| formula | space group | method | lowest optical-branch frequency at the BZ center (negative for an imaginary mode) [cm⁻¹] |
|---|---|---|---|
| LuAgOSe | P4/nmm | SevenNet-l3i5 (machine-learned potential) | 12.62 |